Calculated properties

Formula, Symmetry, Functional, Bulk modulus [GPa]
Al₃Ca₂Li, "R3̄m, rhombohedral", DFT-r2SCAN, 47